Computed values

Q: What does PBEsol ΔSCF on r2SCAN+rVV10 geometries give for a Si atom (in Cl3Si; bonded to 3 Cl, and to C of the surface) of reacted SiCl4 (split into Cl3Si (on C and Si) and Cl (on Si)) on adsorbate-free 4H-SiC(11-20) surface (surface concentration Γ = 0.93 nm⁻²) (remark: not checked against measurements; other products may be lower; less sure, as electrons probably drifted into a level that the hole pulls down)?
A: The Si 2p3/2 chemical shift referenced to the silicon atom bonded to 4 Cl in the free SiCl4 molecule is -1.55 eV.

Task: estimate the DFT (r2SCAN) result for cleavage on the (101) plane of TiAl (P4/mmm) (L10 structure, cut between atomic planes 1.42 Å apart, with Ti and Al outermost on both sides) (remark: not checked against measurements; r2SCAN probably overstates the clean faces' magnetism).
Answer: work of cleavage into two relaxed (1×1) surfaces 4.21 J m⁻², rigid decohesion energy (sum over both surfaces, no relaxation) 4.29 J m⁻², ideal cleavage strength (rigid separation) 24.9 GPa, displacement jump at peak traction 0.69 Å and unrelaxed cleavage energy per broken bond 0.50 eV